Compound & Symmetry & System & Functional & Remark & Result \\
\hline
cubic O3Y2 & Ia-3, No. 206 & antimony incorporated on the yttrium sublattice, Y site, CN = 6 (O), d_avg = 2.28 Å, M = 0 μB (q = 0), 1 μB (q = -1), metastable at q = -1 & DFT (r2SCAN) & one charge is never the lowest (negative U); such values missed their lab check & Franck–Condon shift d_FC in charge state 0, from the geometry of charge state -1 1.72 eV; Huang-Rhys parameter for charge state 0, from the relaxed geometry of charge state -1 77; ħΩ (charge 0, 0/-1 configuration coordinate) 20 meV; ħΩ (charge -1, 0/-1 configuration coordinate) 19 meV \\
wurtzite GaN & - & vacant gallium site next to cadmium incorporated on the gallium sublattice, total magnetic moment 3 μB for q = -1 and 2 μB for q = -2 & DFT (r2SCAN) & the spin is unsure; the pair isn't bound at some charges; such values missed their lab check & Franck–Condon shift d_FC in charge state -1, from the geometry of charge state -2 0.36 eV; Huang-Rhys parameter for charge state -1, from the relaxed geometry of charge state -2 8.4; ħΩ (charge -1, -1/-2 configuration coordinate) 31 meV; Franck–Condon shift d_FC in charge state -2, from the geometry of charge state -1 0.35 eV; Huang-Rhys parameter for charge state -2, from the relaxed geometry of charge state -1 7.6; ħΩ (charge -2, -1/-2 configuration coordinate) 34 meV \\
HfZrO4 & Pc & Sc on Hf's site next to a vacancy of O, on the O site with 2 Hf + 2 Zr neighbours at a mean 2.19 Å, net spin 0 μB at charge -1 and 1 μB at charge -2 & DFT (r2SCAN) & the pair isn't bound at some charges; such values missed their lab check & Franck–Condon shift d_FC in charge state -1, from the geometry of charge state -2 0.73 eV; Huang-Rhys parameter for charge state -1, from the relaxed geometry of charge state -2 17; ħΩ (charge -1, -1/-2 configuration coordinate) 32 meV; ħΩ (charge -2, -1/-2 configuration coordinate) 29 meV \\
tetragonal SrTiO3 & I4/mcm & Au on Ti's site, net spin 0 μB at charge +1 and 1 μB at charge 0 & HISS & one charge is never the lowest (negative U); depends on the cell's size; may include a distortion of the host itself; such values missed their lab check & Franck–Condon shift d_FC in charge state +1, from the geometry of charge state 0 1.50 eV; Huang-Rhys parameter for charge state +1, from the relaxed geometry of charge state 0 34; ħΩ (charge +1, +1/0 configuration coordinate) 38 meV; Franck–Condon shift d_FC in charge state 0, from the geometry of charge state +1 1.54 eV; Huang-Rhys parameter for charge state 0, from the relaxed geometry of charge state +1 35; ħΩ (charge 0, +1/0 configuration coordinate) 38 meV \\
bixbyite In2O3 & Ia-3 & Mn on In's site, on the In site with 6 O neighbours at a mean 2.18 Å, net spin 3 μB at charge +1 and 4 μB at charge 0, in a metastable form at charge 0 & HISS & such values missed their lab check & Franck–Condon shift d_FC in charge state +1, from the geometry of charge state 0 1.33 eV; Huang-Rhys parameter for charge state +1, from the relaxed geometry of charge state 0 29; ħΩ (charge +1, +1/0 configuration coordinate) 42 meV; Franck–Condon shift d_FC in charge state 0, from the geometry of charge state +1 1.49 eV; Huang-Rhys parameter for charge state 0, from the relaxed geometry of charge state +1 40; ħΩ (charge 0, +1/0 configuration coordinate) 35 meV \\
rutile GeO2 & - & copper incorporated on the germanium sublattice, total magnetic moment 3 μB for q = 0 and 2 μB for q = -1 & HISS & such values missed their lab check & Franck–Condon shift d_FC in charge state 0, from the geometry of charge state -1 1.28 eV; Huang-Rhys parameter for charge state 0, from the relaxed geometry of charge state -1 29; ħΩ (charge 0, 0/-1 configuration coordinate) 38 meV; Franck–Condon shift d_FC in charge state -1, from the geometry of charge state 0 1.30 eV; Huang-Rhys parameter for charge state -1, from the relaxed geometry of charge state 0 27; ħΩ (charge -1, 0/-1 configuration coordinate) 42 meV \\
c-Si & - & substitutional sulfur impurity next to a substitutional gold impurity, total magnetic moment 2 μB for q = +1 and 1 μB for q = 0 & hybrid DFT (HSE06) & the spin is unsure; such values missed their lab check & Franck–Condon shift d_FC in charge state +1, from the geometry of charge state 0 0.17 eV; Huang-Rhys parameter for charge state +1, from the relaxed geometry of charge state 0 11; ħΩ (charge +1, +1/0 configuration coordinate) 16 meV; Franck–Condon shift d_FC in charge state 0, from the geometry of charge state +1 0.15 eV; Huang-Rhys parameter for charge state 0, from the relaxed geometry of charge state +1 10; ħΩ (charge 0, +1/0 configuration coordinate) 14 meV \\
β-Si3N4 & P63/m & Ge on Si's site next to Ge on Si's site, net spin 0 μB at charge 0 and 1 μB at charge -1 & DFT (r2SCAN) & one charge is never the lowest (negative U); the pair isn't bound at some charges; such values missed their lab check & Franck–Condon shift d_FC in charge state 0, from the geometry of charge state -1 1.65 eV; Huang-Rhys parameter for charge state 0, from the relaxed geometry of charge state -1 36; ħΩ (charge 0, 0/-1 configuration coordinate) 42 meV; ħΩ (charge -1, 0/-1 configuration coordinate) 39 meV; luminescence band width at 0 K for capture of a hole by the defect with charge -1 0.68 eV \\
rutile O2Sn & P4_2/mnm, No. 136 & nickel incorporated on the tin sublattice, spin-polarized, total moment 0 μB at charge state 0 and 1 μB at charge state -1, not the lowest-energy structure but a metastable one at charge state -1 & DD-r²SCAN & a lower electronic state was found; such values missed their lab check & Franck–Condon shift d_FC in charge state 0, from the geometry of charge state -1 0.94 eV; Huang-Rhys parameter for charge state 0, from the relaxed geometry of charge state -1 17; ħΩ (charge 0, 0/-1 configuration coordinate) 49 meV; Franck–Condon shift d_FC in charge state -1, from the geometry of charge state 0 1.00 eV; Huang-Rhys parameter for charge state -1, from the relaxed geometry of charge state 0 19; ħΩ (charge -1, 0/-1 configuration coordinate) 48 meV \\
rutile O2Ti & - & vacant titanium site, total magnetic moment 2 μB for q = 0 and 1 μB for q = -1 & hybrid DFT (HSE06) & one charge is never the lowest (negative U); depends on the cell's size; from an extrapolated curve; such values missed their lab check & Franck–Condon shift d_FC in charge state 0, from the geometry of charge state -1 1.62 eV \\
baddeleyite (O2Zr) & - & interstitial nitrogen, spin-polarized, total moment 0 μB at charge state +5 and 1 μB at charge state +4, not the lowest-energy structure but a metastable one at charge state +5 & DFT (r2SCAN) & one charge is never the lowest (negative U); an unsure charge correction; one charge would lose its carrier to a band; from an extrapolated curve; such values missed their lab check & Franck–Condon shift d_FC in charge state +5, from the geometry of charge state +4 1.40 eV; Huang-Rhys parameter for charge state +5, from the relaxed geometry of charge state +4 28 \\
corundum (Al2O3) & - & interstitial silver, total magnetic moment 2 μB for q = +3 and 1 μB for q = +2 & HISS & the same atoms are lower as another defect; such values missed their lab check & Franck–Condon shift d_FC in charge state +3, from the geometry of charge state +2 1.23 eV; Huang-Rhys parameter for charge state +3, from the relaxed geometry of charge state +2 17; ħΩ (charge +3, +3/+2 configuration coordinate) 63 meV; Franck–Condon shift d_FC in charge state +2, from the geometry of charge state +3 1.33 eV; Huang-Rhys parameter for charge state +2, from the relaxed geometry of charge state +3 18; ħΩ (charge +2, +3/+2 configuration coordinate) 65 meV \\
A-type La2O3 & - & nitrogen incorporated on the oxygen sublattice, spin-polarized, total moment 0 μB at charge state +1 and 1 μB at charge state 0, not the lowest-energy structure but a metastable one at charge state 0 & hybrid DFT (HSE06) & one charge is never the lowest (negative U); such values missed their lab check & Franck–Condon shift d_FC in charge state +1, from the geometry of charge state 0 1.11 eV; Huang-Rhys parameter for charge state +1, from the relaxed geometry of charge state 0 45; ħΩ (charge +1, +1/0 configuration coordinate) 20 meV; Franck–Condon shift d_FC in charge state 0, from the geometry of charge state +1 1.05 eV; Huang-Rhys parameter for charge state 0, from the relaxed geometry of charge state +1 43; ħΩ (charge 0, +1/0 configuration coordinate) 20 meV \\
GaInO4Zn & P2/m, No. 10 & interstitial fluorine next to fluorine incorporated on the oxygen sublattice, cation-ordered structure, O site coordinated by 2 Ga + 2 Zn (mean distance 1.99 Å), total magnetic moment 1 μB for q = +1 and 0 μB for q = 0 & DFT (r2SCAN) & one charge would lose its carrier to a band; from an extrapolated curve; such values missed their lab check & Franck–Condon shift d_FC in charge state +1, from the geometry of charge state 0 0.32 eV; Huang-Rhys parameter for charge state +1, from the relaxed geometry of charge state 0 8.5 \\
4H-CSi & - & interstitial hydrogen next to magnesium incorporated on the silicon sublattice, k configuration on the Si sublattice, M(q = 0) = 1 μ_B, M(q = -1) = 0 μ_B & hybrid DFT (HSE06) & such values missed their lab check & Franck–Condon shift d_FC in charge state 0, from the geometry of charge state -1 0.29 eV; Huang-Rhys parameter for charge state 0, from the relaxed geometry of charge state -1 4.3; ħΩ (charge 0, 0/-1 configuration coordinate) 56 meV; Franck–Condon shift d_FC in charge state -1, from the geometry of charge state 0 0.36 eV; Huang-Rhys parameter for charge state -1, from the relaxed geometry of charge state 0 5.1; ħΩ (charge -1, 0/-1 configuration coordinate) 64 meV \\
β-Ga2O3 & C2/m, No. 12 & vacant oxygen site next to zirconium incorporated on the gallium sublattice, CN(Ga site) = 6 O at 2.00 Å on average, CN(O site) = 3 Ga at 1.87 Å on average, total moment 1 μ_B in the +2 charge state and 0 μ_B in the +1 charge state, using the metastable structure of the +2 charge state & DD-r²SCAN & one charge is never the lowest (negative U); the pair isn't bound at some charges; such values missed their lab check & Franck–Condon shift d_FC in charge state +2, from the geometry of charge state +1 1.41 eV; Huang-Rhys parameter for charge state +2, from the relaxed geometry of charge state +1 51; ħΩ (charge +2, +2/+1 configuration coordinate) 24 meV; Franck–Condon shift d_FC in charge state +1, from the geometry of charge state +2 1.56 eV; Huang-Rhys parameter for charge state +1, from the relaxed geometry of charge state +2 46; ħΩ (charge +1, +2/+1 configuration coordinate) 30 meV \\
wurtzite AlN & P6_3mc, No. 186 & gold incorporated on the aluminum sublattice, total magnetic moment 3 μB for q = +1 and 2 μB for q = 0 & DD-r²SCAN & such values missed their lab check & Franck–Condon shift d_FC in charge state +1, from the geometry of charge state 0 0.56 eV; Huang-Rhys parameter for charge state +1, from the relaxed geometry of charge state 0 17; ħΩ (charge +1, +1/0 configuration coordinate) 24 meV; Franck–Condon shift d_FC in charge state 0, from the geometry of charge state +1 0.54 eV; Huang-Rhys parameter for charge state 0, from the relaxed geometry of charge state +1 16; ħΩ (charge 0, +1/0 configuration coordinate) 25 meV \\
zinc-blende GaAs & F-43m & S on As's site next to a vacancy of As, net spin 1 μB at charge +1 and 0 μB at charge 0 & HISS & one charge is never the lowest (negative U); from an extrapolated curve; such values missed their lab check & Franck–Condon shift d_FC in charge state +1, from the geometry of charge state 0 0.65 eV \\
MgO & Fm-3m, No. 225 & oxygen self-interstitial, total magnetic moment 1 μB for q = -1 and 0 μB for q = -2 & HISS & one charge is never the lowest (negative U); such values missed their lab check & Franck–Condon shift d_FC in charge state -1, from the geometry of charge state -2 2.61 eV; Franck–Condon shift d_FC in charge state -2, from the geometry of charge state -1 2.96 eV \\
monoclinic HfO2 & P21/c & W on Hf's site next to a vacancy of Hf, net spin 0 μB at charge 0 and 1 μB at charge -1 & DD-r²SCAN & one charge is never the lowest (negative U); such values missed their lab check & Franck–Condon shift d_FC in charge state -1, from the geometry of charge state 0 3.31 eV \\
B3 AlSb & - & barium incorporated on the aluminum sublattice & r²SCAN+rVV10 with HSE06 band edges & unreliable, as a larger cell changes the relaxation energy greatly; this method missed its lab check on levels & reorganisation energy λ for electron capture by a centre of charge 0 0.30 eV; mean energy of the phonons coupled to electron capture by a center of charge 0 20 meV \\